With r2SCAN, we obtain for palladium copper antimonide (Pd8CuSb2) (Immm) a (ρλ)_max (worst transport axis) of 19.5 ×10⁻¹⁶ Ω m².